Simulation summary

Formula, System, Functional, Remark, Work function of the uncoated surface [eV]
bare Cu(110), "ordered monolayer of the thiol C6H6S (R-SH → RS* + ½ H2, R = phenyl), 3.72 molecules per nm², 1 per cell", r2SCAN+rVV10 on rev-vdW-DF2 geometries, not checked against measurements, 4.55